DFT results

Ti<sub>3</sub>Fe<sub>5</sub> (space group Im-3m), (001) in-plane biaxial strain of -2% by DFT-PBEsol => electronic DOS in a window of about ±0.2 eV centered on the Fermi energy 0.663 states/eV per atom, spin polarization near the Fermi level 41.67 %, maximum spin magnetic moment on a single atom 2.344 Bohr magnetons, mean biaxial stress (tension positive) -7.886 GPa
RuCo3Si4 (space group R3) by DFT-PBEsol => electronic DOS in a window of about ±0.2 eV centered on the Fermi energy 0.625 states/eV per atom, spin polarization near the Fermi level -32.68 %, maximum spin magnetic moment on a single atom 0.253 Bohr magnetons
WMo<sub>3</sub>N<sub>4</sub> (space group P-3m1), -2.25% uniaxial deformation along [0001] by DFT-PBEsol => electronic DOS in a window of about ±0.2 eV centered on the Fermi energy 0.363 states/eV per atom, total energy per atom referenced to zero strain 11.93 meV per atom, σ (uniaxial, tension positive) -16.63 GPa
CaPd<sub>2</sub>As<sub>2</sub> (space group I4/mmm) by rSCAN => electronic DOS in a window of about ±0.2 eV centered on the Fermi energy 0.369 states/eV per atom
SrCu<sub>2</sub>O<sub>3</sub> (space group Cmmm) by optB88-vdW => electronic DOS in a window of about ±0.2 eV centered on the Fermi energy 0.315 states/eV per atom
MnPtAs (space group P42/mmc), on the lattice of MnPtSb by DFT-r2SCAN => electronic DOS in a window of about ±0.2 eV centered on the Fermi energy 0.378 states/eV per atom, spin polarization near the Fermi level -3.97 %, maximum spin magnetic moment on a single atom 4.339 Bohr magnetons
In<sub>2</sub>NAs (space group R3m), (0001) in-plane biaxial strain of -2% by DFT-r2SCAN => electronic DOS in a window of about ±0.2 eV centered on the Fermi energy 0.165 states/eV per atom, mean magnitude of the group velocity on the Fermi surface 4.153 10⁵ m/s, total energy per atom referenced to zero strain 7.631 meV per atom, mean biaxial stress (tension positive) -3.001 GPa
Ti<sub>2</sub>InN MAX phase, +3% uniaxial deformation along [0001] by DFT-PBEsol => electronic DOS in a window of about ±0.2 eV centered on the Fermi energy 0.472 states/eV per atom
Pb<sub>2</sub>BiPS<sub>6</sub> (space group C2/m), with the lattice vectors of Pb<sub>2</sub>BiSbS<sub>6</sub> by DFT (LDA) (remark: doubtful) => electronic DOS in a window of about ±0.2 eV centered on the Fermi energy 0.425 states/eV per atom
Ag<sub>3</sub>Ni<sub>3</sub>Sn<sub>2</sub> (space group Pmm2) by DFT-PBE => electronic DOS in a window of about ±0.2 eV centered on the Fermi energy 0.661 states/eV per atom
SnTe<sub>2</sub>, free-standing 2D crystal by AM05 => electronic DOS in a window of about ±0.2 eV centered on the Fermi energy 0.481 states/eV per atom
Sr<sub>2</sub>HfMnO<sub>6</sub> (space group P4/mmm), (001) in-plane biaxial strain of +1.2% by DFT-PBEsol (remark: not the ground state; doubtful) => electronic DOS in a window of about ±0.2 eV centered on the Fermi energy 0.179 states/eV per atom, spin polarization near the Fermi level 90.49 %